DFT results

1. Ca6SnSiO2 (#139): MACE-MPA-0 (machine-learned potential) atomic volume 22.5 Å^3/atom
2. Na4AuCoO5 (#63), Vac_{Au}⁰, 44-atom cell: DSH (remark: doubtful) calculated widest DOS gap near the Fermi level EF 1.871 eV, calculated ε(lowest unoccupied) − ε(highest occupied) 0.000 eV